DFT results

crystal  symmetry  case  theory  remark  result
KMnCl3  #221  biaxially strained by -3% in the (111) plane, cell otherwise fixed  MACE-MPA-0 (machine-learned potential)  -  energy relative to the unstrained cell 13.14 meV/atom; mean in-plane stress, positive in tension -2.851 GPa
Sn2PtS3Se3  #156  uniaxially strained by +1% along [1-100]  MACE-MPA-0+D3(BJ) (machine-learned potential)  -  energy relative to the unstrained cell 0.726 meV/atom; uniaxial stress, positive in tension 1.023 GPa
LaAu2CdGa2  #164  uniaxially strained by -1.5% along [0001]  MACE-MPA-0 (machine-learned potential)  -  energy relative to the unstrained cell 1.052 meV/atom; uniaxial stress, positive in tension -1.042 GPa
AlSiSb  #156  under biaxial strain of +1.5% in the (11-20) plane  r2SCAN  -  energy relative to the unstrained cell 5.131 meV/atom; mean in-plane stress, positive in tension 2.045 GPa
In2Al4As5Bi  #156  under biaxial strain of -1.5% in the (0001) plane  OFR2  -  energy relative to the unstrained cell 5.629 meV/atom; mean in-plane stress, positive in tension -2.145 GPa
Ba2Pd6GaAs  #166  uniaxially strained by -0.5% along [0001]  r2SCAN+rVV10  -  energy relative to the unstrained cell 0.136 meV/atom; uniaxial stress, positive in tension -0.340 GPa
BaPdS2  #63  under biaxial strain of -3% in the (001) plane  r2SCAN  -  energy relative to the unstrained cell 17.30 meV/atom; mean in-plane stress, positive in tension -3.687 GPa
2H-CuAlO2  P63/mmc  +1.6% uniaxial strain along [11-20]  PET-OMat-S (machine-learned potential)  -  energy relative to the unstrained cell 1.948 meV/atom; uniaxial stress, positive in tension 3.781 GPa
Ti3VCrN5  R3m  +2% biaxial strain in the (0001) plane  HSE06  doubtful  energy relative to the unstrained cell 13.63 meV/atom; mean in-plane stress, positive in tension 11.58 GPa
Nb2TiMo  #123  under uniaxial strain of +1% in the [001] direction, other dimensions fixed  CHGNet 0.3.0 (machine-learned potential)  -  energy relative to the unstrained cell 1.174 meV/atom; uniaxial stress, positive in tension 1.947 GPa
ScTaO4  #65  uniaxially strained by +2% along [010]  rSCAN  -  energy relative to the unstrained cell 3.767 meV/atom; uniaxial stress, positive in tension 5.409 GPa
Fe7Ni  #47  under biaxial strain of -1.5% in the (001) plane  MACE-MPA-0 (machine-learned potential)  -  energy relative to the unstrained cell 6.384 meV/atom; mean in-plane stress, positive in tension -5.901 GPa
ZnSnSb2  I-42d  +3% uniaxial strain along [100], other dimensions held  vdW-DF-C09  -  energy relative to the unstrained cell 6.180 meV/atom; uniaxial stress, positive in tension 1.767 GPa
perovskite SrBiO3  -  +0.75% [100]/[010] shear strain  PBEsol  -  energy relative to the unstrained cell 0.168 meV/atom; shear stress 0.459 GPa
ZrCd2  #141  under biaxial strain of -0.75% in the (001) plane  PET-OMAD-S (machine-learned potential)  -  energy relative to the unstrained cell 0.729 meV/atom; mean in-plane stress, positive in tension -0.843 GPa
Ir6NiRu  #65  under biaxial strain of +1.2% in the (001) plane  MACE-MPA-0 (machine-learned potential)  -  energy relative to the unstrained cell 9.065 meV/atom; mean in-plane stress, positive in tension 8.489 GPa
SiGe4C3  I-42m  +3% biaxial strain in the (100) plane  PBEsol  -  energy relative to the unstrained cell 19.97 meV/atom; mean in-plane stress, positive in tension 7.390 GPa
Sn4Ge3Si3  Imm2  -4.5% biaxial strain in the (001) plane, other dimensions held  PET-OMat-S (machine-learned potential)  -  energy relative to the unstrained cell 45.75 meV/atom; mean in-plane stress, positive in tension -6.553 GPa
Zn2HgTe3  #1  uniaxially strained by -1.2% along [001]  SevenNet-l3i5+D3(BJ) (machine-learned potential)  -  energy relative to the unstrained cell 0.498 meV/atom; uniaxial stress, positive in tension -0.489 GPa
ordered Cd0.6Zn0.4Te  #8  under biaxial strain of -1.6% in the (100) plane  bond-order (force field)  -  energy relative to the unstrained cell 3.810 meV/atom; mean in-plane stress, positive in tension -1.223 GPa
CaPdPO6  #149  under biaxial strain of -1.2% in the (0001) plane  PET-OMat-S (machine-learned potential)  -  energy relative to the unstrained cell 3.473 meV/atom; mean in-plane stress, positive in tension -3.956 GPa
V4Pd4AgAu3  #5  under biaxial strain of +1% in the (001) plane  r2SCAN  doubtful  energy relative to the unstrained cell 1.008 meV/atom; mean in-plane stress, positive in tension 0.939 GPa
antiperovskite Sr3SnO  Pm-3m  +3% shear strain between [110] and [001]  N12  -  energy relative to the unstrained cell 3.225 meV/atom; shear stress 1.293 GPa
TiRh7  #225  biaxially strained by +2% in the (110) plane, cell otherwise fixed  PBEsol  -  energy relative to the unstrained cell 21.81 meV/atom; mean in-plane stress, positive in tension 12.11 GPa
NbPt3  Pm-3m  -1.5% uniaxial strain along [001]  MACE-MPA-0 (machine-learned potential)  -  energy relative to the unstrained cell 2.120 meV/atom; uniaxial stress, positive in tension -2.826 GPa
Si2H2Cl4  #14  under uniaxial strain of +1.5% in the [001] direction, other dimensions fixed  rVV10  -  energy relative to the unstrained cell 0.195 meV/atom; uniaxial stress, positive in tension 0.183 GPa
VNiSi  Pnma  -3% biaxial strain in the (010) plane, other dimensions held  PET-OMat-S (machine-learned potential)  -  energy relative to the unstrained cell 33.20 meV/atom; mean in-plane stress, positive in tension -15.55 GPa
Co3Si  P63/mmc  -3% uniaxial strain along [1-100]  GFN1-xTB (tight binding)  -  energy relative to the unstrained cell 6.727 meV/atom; uniaxial stress, positive in tension -6.745 GPa
Nb2MoO8  #35  under biaxial strain of +3% in the (001) plane  HSE06  doubtful: two programs disagree under PBEsol  energy relative to the unstrained cell 37.10 meV/atom
Sn6S5  #12  under uniaxial strain of +1.6% in the [001] direction, other dimensions fixed  CHGNet 0.3.0 (machine-learned potential)  doubtful: it relaxed to a cell whose proportions differ from the given one's by over 8%  energy relative to the unstrained cell 0.777 meV/atom; uniaxial stress, positive in tension 0.511 GPa
Ba3Bi2O7  #139  biaxially strained by +3% in the (001) plane, cell otherwise fixed  MACE-MPA-0 (machine-learned potential)  -  energy relative to the unstrained cell 20.53 meV/atom; mean in-plane stress, positive in tension 5.552 GPa
VPd3  #194  biaxially strained by +1.5% in the (0001) plane, cell otherwise fixed  PBEsol  -  energy relative to the unstrained cell 9.158 meV/atom; mean in-plane stress, positive in tension 6.746 GPa